Relaxed structures from a DFT study of an ordered monolayer of the carboxylic acid C19H38O2 (R-COOH → RCOO* + H*, R = octadecyl, H* on a surface anion) on bare RuO2(110)

They can include metastable forms, forms that only their symmetry keeps from distorting, and reference structures, such as a clean host or a free molecule. Many lattices were held, and may come from another functional. Learned potentials proposed many of the starting structures, and made any amorphous part.

A slab (38 C, 76 H, 40 O and 18 Ru atoms), relaxed in rev-vdW-DF2 with the first 18 atoms held:
172
Lattice="-1.5952 8.7116 0 -6.1137 -3.4846 0 0 0 54" pbc="T T F"
O 0 0 1
O -2.569 1.742 1
O -5.139 3.484 1
O -6.316 -1.017 2.229
Ru -4.341 -0.871 2.229
O -2.367 -0.726 2.229
Ru -1.285 0.871 2.229
O -4.937 1.017 2.229
Ru -3.854 2.613 2.229
O -2.772 4.21 2.229
Ru -6.424 4.356 2.229
Ru -0.797 4.356 2.229
O -5.341 5.952 2.229
Ru -3.367 6.098 2.229
O -1.393 6.244 2.229
O 0 0 3.457
O -2.569 1.742 3.457
O -5.139 3.484 3.457
O -4.327 -0.857 4.144
O -6.901 0.892 4.145
O -3.354 6.114 4.146
Ru -6.106 -3.472 5.401
O -1.963 -0.132 5.404
Ru -5.62 0.009 5.369
O -4.529 1.615 5.41
Ru -2.558 1.753 5.397
O -0.588 1.895 5.365
O -7.097 3.358 5.416
Ru -5.125 3.503 5.399
O -3.154 3.638 5.368
Ru -2.078 5.243 5.383
O -5.733 5.383 5.37
Ru -4.638 6.974 5.379
O -4.331 -0.883 6.606
O -0.804 4.367 6.611
O -3.376 6.091 6.651
O -6.077 -3.437 7.338
O -2.514 1.816 7.324
O -5.06 3.607 7.339
O -4.865 1.118 8.411
Ru -4.34 -0.773 8.531
O -2.363 -0.654 8.547
Ru -6.814 0.924 8.542
O -1.336 6.277 8.54
O -6.299 -0.99 8.567
Ru -1.255 0.92 8.573
Ru -3.792 2.715 8.579
Ru -6.368 4.416 8.597
Ru -3.319 6.172 8.61
O -2.673 4.297 8.69
O -5.307 6.064 8.705
O -5.112 3.499 9.67
O -2.553 1.78 9.921
O -7.703 5.216 9.908
H -2.071 7.975 10.421
H -2.97 1.13 10.531
O -4.538 -0.421 10.582
O -6.485 0.813 10.586
O -3.021 6.537 10.579
C -5.54 0.165 11.159
H -4.453 4.633 11.37
H -5.722 5.857 11.395
C -3.788 6.637 11.678
C -4.791 5.536 11.903
O -2.026 -1.126 12.447
H -0.671 1.677 12.392
C -5.631 0.02 12.654
H -1.65 3.128 12.66
H -6.128 3.391 12.792
H -4.691 -0.418 13.027
C -0.73 2.608 12.987
H -5.767 1.018 13.106
H -7.199 4.748 13.141
C -5.09 5.209 13.364
C -6.274 4.245 13.485
H -4.191 4.764 13.83
H -5.298 6.138 13.925
H -2.162 0.61 14.032
H -1.605 5.518 14.334
C -0.826 2.245 14.468
H -2.983 2.083 14.574
H -6.052 -1.835 14.758
C -2.096 1.441 14.756
H -2.51 6.951 14.815
C -6.475 3.716 14.906
H -0.799 3.161 15.09
C -1.62 6.346 15.072
H -5.585 3.128 15.207
H -3.402 -0.818 15.624
H -6.521 4.569 15.613
H -3.029 4.099 15.914
H -4.317 0.59 16.179
C -2.167 0.865 16.171
C -3.405 -0.008 16.38
H -1.259 0.26 16.364
H -3.924 5.531 16.432
C -1.772 5.768 16.479
H -6.993 1.674 16.728
C -3.03 4.918 16.66
H -2.152 1.682 16.92
H -4.719 -2.315 17.197
H -1.782 6.596 17.216
H -4.399 2.639 17.471
H -5.648 -0.916 17.745
C -3.501 -0.623 17.776
C -4.735 -1.507 17.957
H -2.589 -1.217 17.979
H -5.316 4.05 18.007
C -3.168 4.319 18.06
C -4.413 3.448 18.228
H -2.266 3.719 18.293
H -3.511 0.183 18.536
H -3.187 5.135 18.809
H -1.54 8.378 18.762
H -5.762 1.145 19.027
C -4.843 -2.127 19.349
H -0.876 1.063 19.31
C -6.076 -3.013 19.524
H -6.688 2.546 19.574
C -4.541 2.832 19.621
H -5.527 5.991 19.559
C -5.779 1.95 19.788
H -3.633 2.237 19.844
H -4.859 -1.322 20.11
H -2.886 6.868 20.331
H -4.562 3.64 20.379
H -0.995 3.12 20.591
H -2.22 -0.442 20.872
C -1.669 8.56 20.915
H -6.872 4.48 21.124
H -1.925 4.519 21.134
C -2.904 7.677 21.089
C -5.896 1.329 21.18
H -4.983 0.739 21.396
C -1.015 3.926 21.351
H -6.201 -2.832 21.676
H -5.917 2.136 21.939
H -4.24 5.366 21.916
H -2.359 1.622 22.145
H -3.57 -1.933 22.433
C -3.019 7.062 22.483
H -3.282 3.036 22.659
C -1.139 3.306 22.743
C -4.258 6.185 22.663
H -2.111 6.464 22.697
C -2.385 2.433 22.899
H -6.348 -0.779 22.965
H -3.03 7.871 23.239
H -5.626 3.907 23.513
H -1.159 4.112 23.503
H -3.749 0.14 23.666
H -6.533 5.334 24.029
H -4.686 1.555 24.144
C -4.383 5.591 24.066
C -2.548 1.823 24.291
C -5.631 4.73 24.256
H -3.482 4.986 24.289
C -3.8 0.952 24.415
H -1.652 1.22 24.539
H -4.389 6.41 24.81
H -2.586 2.633 25.046
H -6.959 2.4 25.13
H -1.801 7.298 25.627
C -5.756 4.141 25.662
C -3.994 0.356 25.808
C -6.988 3.252 25.831
H -4.887 -0.288 25.852
H -4.843 3.562 25.893
H -3.124 -0.253 26.105
H -5.788 4.967 26.397
H -4.115 1.149 26.566
H -7.059 2.842 26.851

A slab (19 C, 38 H, 26 O and 12 Ru atoms), relaxed in rev-vdW-DF2 with the first 12 atoms held:
95
Lattice="0.9744 6.9692 0 -5.1393 3.4846 0 0 0 54" pbc="T T F"
O 0 0 1
O -2.569 1.742 1
Ru -1.285 0.871 2.229
O -0.202 2.467 2.229
Ru -3.854 2.613 2.229
O -2.772 4.21 2.229
Ru -0.797 4.356 2.229
Ru -3.367 6.098 2.229
O -1.393 6.244 2.229
O -3.962 7.986 2.229
O 0 0 3.457
O -2.569 1.742 3.457
O -0.8 4.344 4.14
O -3.377 6.092 4.14
O -0.607 1.873 5.395
Ru 0.481 3.476 5.372
O -3.176 3.616 5.393
Ru -2.09 5.217 5.364
O -1.006 6.82 5.383
Ru 0.966 6.959 5.401
O -3.571 8.561 5.384
Ru -1.602 8.702 5.399
O -0.816 4.372 6.608
O -3.355 6.075 6.609
O -1.608 8.698 7.332
O 0.954 6.943 7.353
O -0.224 2.445 8.464
Ru -0.777 4.334 8.536
Ru -3.401 6.097 8.538
O -3.954 7.983 8.509
Ru -3.856 2.622 8.606
O -2.749 4.22 8.638
Ru -0.329 7.816 8.605
O -1.433 6.211 8.664
O 0.966 6.964 9.689
O -2.565 1.759 9.987
H -2.103 2.449 10.514
O -0.523 4.047 10.592
O -3.703 6.302 10.596
C -4.648 6.954 11.153
H -1.71 6.931 12.313
C -4.632 7.079 12.658
H 0.516 4.678 12.87
H -0.482 3.236 13.003
H -3.432 5.326 13.048
C -2.131 7.037 13.33
C -3.508 6.369 13.402
H 0.69 6.904 13.39
H -2.236 8.125 13.516
H -1.139 5.336 14.209
C -1.19 6.429 14.37
C 0.226 7.001 14.393
H -3.81 6.314 14.464
H -0.793 1.12 14.6
H -3.098 3.348 14.559
H -3.975 8.719 15.224
H -1.639 6.553 15.376
C -4.032 9.803 15.444
C -3.593 3.403 15.55
H -0.824 3.253 15.708
H -3.649 4.479 15.798
H -1.672 8.59 16.339
H 0.611 6.392 16.433
C -2.721 2.697 16.587
C -1.317 3.293 16.7
H -3.676 6.638 16.848
H -1.393 4.369 16.951
H -0.353 1.517 17.475
H -3.218 2.743 17.577
C -0.432 2.592 17.729
C -4.17 6.676 17.84
H -1.388 6.506 17.983
H -4.247 7.752 18.093
H -3.22 4.896 18.619
H -0.925 2.628 18.721
C -3.288 5.972 18.87
C -1.882 6.56 18.974
H 0.893 6.4 19.113
H -1.951 7.639 19.214
H -0.925 4.788 19.774
H -3.78 6.017 19.862
C -0.999 5.867 20.013
C 0.404 6.466 20.105
H -2.944 2.842 20.214
H -0.648 0.578 20.329
H -3.769 8.198 20.934
H -1.489 5.922 21.006
C -3.412 2.914 21.215
C -3.843 9.282 21.151
H -3.49 3.995 21.432
H 0.818 5.877 22.147
H -1.434 8.136 22.051
C -2.511 2.246 22.252
H -1.501 2.685 22.254
H -2.927 2.355 23.267

A slab (19 C, 38 H, 26 O and 12 Ru atoms), relaxed in rev-vdW-DF2 with the first 12 atoms held:
95
Lattice="5.1393 -3.4846 0 3.544 5.2269 0 0 0 54" pbc="T T F"
O 2.57 -1.742 1
O 0 0 1
Ru 3.855 -2.614 2.229
O 4.937 -1.017 2.229
Ru 1.285 -0.871 2.229
O 2.367 0.725 2.229
Ru 4.342 0.871 2.229
O 6.316 1.017 2.229
Ru 1.772 2.613 2.229
O 3.747 2.759 2.229
O 2.57 -1.742 3.457
O 0 0 3.457
O 4.341 0.879 4.142
O 1.778 2.615 4.144
Ru 5.14 -3.478 5.4
Ru 2.573 -1.74 5.398
O 4.541 -1.594 5.378
Ru 5.629 0.004 5.367
O 1.973 0.142 5.393
O 6.713 1.605 5.386
Ru 3.056 1.745 5.378
O 4.144 3.348 5.4
O 6.889 -0.861 6.616
O 4.358 0.856 6.614
O 2.585 -1.745 7.331
O 5.125 -3.451 7.352
O 2.363 0.707 8.516
Ru 4.317 0.888 8.54
O 3.76 2.769 8.474
Ru 3.846 -2.607 8.627
O 6.285 0.997 8.646
Ru 1.794 2.602 8.553
Ru 4.814 4.359 8.58
O 4.948 -0.978 8.662
O 3.537 5.209 9.679
O 6.079 3.482 9.991
H 5.617 2.8 10.528
O 4.009 1.114 10.629
O 2.091 2.39 10.59
C 2.933 1.598 11.149
H 0.853 0.121 11.775
H 5.631 -1.758 12.378
C 1.075 0.816 12.603
C 2.572 1.166 12.556
H 3.208 0.308 12.827
H 7.607 0.933 12.942
H 2.803 1.99 13.258
H 7.208 2.525 13.589
C 7.776 1.598 13.813
C 0.584 0.194 13.905
H 1.158 -0.728 14.126
H 5.553 -0.058 14.107
H 5.154 1.544 14.739
H 0.762 0.878 14.758
C 5.72 0.619 14.969
C 7.209 0.949 15.073
H 3.511 -1.058 15.297
H 2.634 3.506 15.298
H 3.093 0.545 15.913
H 7.376 1.617 15.941
C 3.674 -0.369 16.149
C 5.158 -0.018 16.24
H 5.736 -0.933 16.477
H 5.021 3.179 16.49
H 1.057 -0.449 17.113
H 5.321 0.667 17.095
C 5.187 3.866 17.344
C 3.126 -1.004 17.426
H 3.71 -1.915 17.663
H 2.99 2.185 17.691
H 3.29 -0.314 18.278
H 2.577 3.784 18.316
C 3.161 2.871 18.545
C 4.646 3.226 18.621
H 0.961 1.196 18.903
H 5.23 2.313 18.851
H 5.696 -0.686 19.525
H 4.814 3.911 19.475
C 6.277 -1.601 19.755
C 2.623 2.233 19.825
H 3.205 1.318 20.053
H 7.61 1.98 20.11
H 2.798 2.919 20.677
H 3.677 -1.647 20.751
C 4.25 -2.57 20.969
C 5.739 -2.233 21.038
H 1.176 0.331 21.262
H 5.556 0.997 21.315
H 5.921 -1.548 21.888
H 5.162 2.595 21.984
C 5.759 1.684 22.154
C 7.249 2.015 22.245
H 7.823 1.094 22.462
H 3.885 -2.534 23.098
H 5.389 1.208 23.076

A slab (19 C, 38 H, 26 O and 12 Ru atoms), relaxed in rev-vdW-DF2 with the first 12 atoms held:
95
Lattice="0.9744 6.9692 0 -5.1393 3.4846 0 0 0 54" pbc="T T F"
O 0 0 1
O -2.569 1.742 1
Ru -1.285 0.871 2.229
O -0.202 2.467 2.229
Ru -3.854 2.613 2.229
O -2.772 4.21 2.229
Ru -0.797 4.356 2.229
Ru -3.367 6.098 2.229
O -1.393 6.244 2.229
O -3.962 7.986 2.229
O 0 0 3.457
O -2.569 1.742 3.457
O -0.805 4.353 4.14
O -3.367 6.089 4.14
O -0.603 1.878 5.395
Ru 0.484 3.48 5.364
O -3.174 3.621 5.396
Ru -2.085 5.223 5.373
O -0.998 6.823 5.385
Ru 0.971 6.965 5.4
O -3.572 8.567 5.382
Ru -1.601 8.706 5.403
O -0.784 4.336 6.61
O -3.382 6.119 6.608
O 0.961 6.953 7.334
O -1.617 8.685 7.355
O -2.796 4.185 8.465
Ru -0.834 4.354 8.538
Ru -3.35 6.074 8.536
O -1.388 6.239 8.511
Ru -1.289 0.877 8.607
O -0.184 2.476 8.636
Ru -2.9 9.555 8.608
O -4.005 7.951 8.667
O -1.608 8.699 9.69
O 0.001 0.012 9.991
H -4.672 4.19 10.509
O -1.133 4.567 10.595
O -3.108 5.773 10.594
C -2.079 5.219 11.152
H -0.865 2.709 12.422
C -2.025 5.397 12.651
H -1.935 6.49 12.807
H 0.057 4.914 12.961
H -3.02 5.124 13.04
C -1.079 3.126 13.424
C -0.925 4.65 13.392
H -5.049 4.054 13.509
H -2.129 2.859 13.659
H -4.258 6.345 14.287
H -0.922 5.025 14.432
C -0.162 0.977 14.51
C -0.151 2.504 14.467
H -0.215 7.591 14.725
H -3.153 8.904 14.662
H -3.306 4.242 15.326
H -0.42 2.894 15.469
C -4.334 3.897 15.554
C -3.373 9.342 15.656
H -2.219 6.818 15.799
H 0.745 5.518 15.915
H -2.335 2.143 16.427
H -4.576 4.332 16.545
C -2.387 8.786 16.684
C -2.426 7.262 16.794
H -1.282 4.723 16.936
H -3.453 6.938 17.055
H -0.413 7.014 17.55
H -2.602 9.231 17.676
C -1.44 6.696 17.815
C -1.486 5.172 17.929
H -0.321 2.64 18.073
H -2.512 4.853 18.194
H 0.527 4.934 18.685
H -1.643 7.143 18.808
C -0.497 4.61 18.951
C -0.536 3.087 19.064
H -4.505 4.046 19.201
H -1.563 2.763 19.32
H -3.667 6.332 19.842
H -0.705 5.058 19.943
C -4.695 6.007 20.094
C -4.737 4.482 20.194
H -2.62 8.927 20.316
H -0.63 0.674 20.429
H -2.745 4.233 21.004
H 0.225 2.963 21.087
C -3.777 3.906 21.234
C -2.846 9.348 21.315
H -3.877 9.026 21.548
H -1.816 2.098 22.128
H -4.016 4.331 22.229
C -1.88 8.769 22.347
H -1.918 7.668 22.365
H -3.096 2.161 23.36

A slab (24 O and 12 Ru atoms), relaxed in rev-vdW-DF2 with the first 12 atoms held:
36
Lattice="0.9744 6.9692 0 -5.1393 3.4846 0 0 0 54" pbc="T T F"
O 0 0 1
O -2.569 1.742 1
Ru -1.285 0.871 2.229
O -0.202 2.467 2.229
Ru -3.854 2.613 2.229
O -2.772 4.21 2.229
Ru -0.797 4.356 2.229
Ru -3.367 6.098 2.229
O -1.393 6.244 2.229
O -3.962 7.986 2.229
O 0 0 3.457
O -2.569 1.742 3.457
O -0.799 4.354 4.126
O -3.367 6.099 4.126
Ru 0.487 3.484 5.346
Ru -2.083 5.226 5.346
O -0.599 1.879 5.399
O -3.171 3.624 5.398
O -0.994 6.829 5.397
Ru 0.974 6.969 5.431
O -3.566 8.573 5.398
Ru -1.595 8.711 5.415
O -0.796 4.358 6.578
O -3.369 6.095 6.578
O 0.973 6.967 7.373
O -1.596 8.71 7.356
Ru -0.796 4.358 8.461
Ru -3.372 6.091 8.461
O -0.195 2.492 8.608
O -2.751 4.226 8.608
O -1.416 6.224 8.61
O -3.973 7.958 8.61
Ru -0.334 7.854 8.681
Ru -2.859 9.564 8.681
O 0.974 6.968 9.721
O -2.57 1.742 9.856
